(0001)-oriented α-Al$_2$O$_3$ with its surface hydroxylated to 15.3 bridging OH per nm², Si atom (in Cl5Si2; bonded to 2 Cl and Si, and to 3 O of the surface) of the adsorbed product of the step O-H* + Si2Cl6 → O-Si(SiCl3)Cl2* + HCl (SiCl3 = trichlorosilyl), coverage 0.73 per nm² by r2SCAN+rVV10 (remark: the product may have lower forms) → shortest Si-Cl bond distance 2.19 angstrom, longest Si-Cl bond distance 2.27 angstrom, bond distance R(Si–Si) 2.41 angstrom, minimum adsorbate–substrate bond length d(Si–O) 1.70 angstrom, Si-O bond length to surface (max) 1.93 angstrom, height h above the top non-H atom of the adsorbate-free slab 1.2 angstrom
amorphous SiO$_2$ with 4.1 Si-CH$_3$ groups/nm², Si atom (in Cl3Si; bonded to 3 Cl, and to O of the surface) of reacted SiCl4 (split into Cl3Si (on O) and Cl (on Si)), coverage 0.69 per nm² by r2SCAN+rVV10 (remark: one small patch, and a learned potential made the glass; other products may be lower) → shortest Si-Cl bond distance 2.01 angstrom, longest Si-Cl bond distance 2.04 angstrom, silicon–oxygen bond distance to the surface 1.60 angstrom, height h above the top non-H atom of the adsorbate-free slab -1.4 angstrom
bare Si(100), with buckled dimers (p(2×2)), Si atom (in Cl5Si2; bonded to 3 Cl and Si) of reacted Si2Cl6 (split into Cl5Si2 (on Si) and Cl (on Si)), coverage 0.85 per nm² by r2SCAN+rVV10 (remark: other products may be lower) → shortest Si-Cl bond distance 2.02 angstrom, longest Si-Cl bond distance 2.09 angstrom, bond distance R(Si–Si) 2.35 angstrom, height h above the top non-H atom of the adsorbate-free slab 3.0 angstrom
hydroxylated m-ZrO$_2$($\bar{1}$11) at a bridging OH coverage of 4.5 nm⁻², Si atom (in Cl3Si; bonded to 3 Cl, and to O of the surface) of the adsorbed product of the step O-H* + SiCl4 → O-SiCl3* + HCl, coverage 0.75 per nm² by r2SCAN+rVV10 (remark: the product may have lower forms) → shortest Si-Cl bond distance 2.03 angstrom, longest Si-Cl bond distance 2.09 angstrom, silicon–oxygen bond distance to the surface 1.57 angstrom, height h above the top non-H atom of the adsorbate-free slab 1.5 angstrom
(2×2)-O/Ru(0001) (0.25 ML, hcp hollow), Si atom (in Cl4Si2; bonded to 2 Cl and Si, and to 2 Ru of the surface) of reacted Si2Cl6 (split into Cl4Si2 (on O and Ru) and 2 × Cl (on Ru)), coverage 0.99 per nm² by r2SCAN+rVV10 (remark: other products may be lower) → shortest Si-Cl bond distance 2.07 angstrom, longest Si-Cl bond distance 2.21 angstrom, bond distance R(Si–Si) 2.35 angstrom, minimum adsorbate–substrate bond length d(Si–Ru) 2.36 angstrom, Si-Ru bond length to surface (max) 2.67 angstrom, height h above the top non-H atom of the adsorbate-free slab 1.0 angstrom
bare amorphous InGaZnO4, Si atom (in Cl3Si; bonded to 3 Cl, and to O of the surface) of reacted SiCl4 (split into Cl3Si (on O and Zn) and Cl (on Ga)), coverage 0.86 per nm² by r2SCAN+rVV10 (remark: one small patch, and a learned potential made the glass; other products may be lower) → shortest Si-Cl bond distance 2.01 angstrom, longest Si-Cl bond distance 2.15 angstrom, silicon–oxygen bond distance to the surface 1.58 angstrom, height h above the top non-H atom of the adsorbate-free slab 0.9 angstrom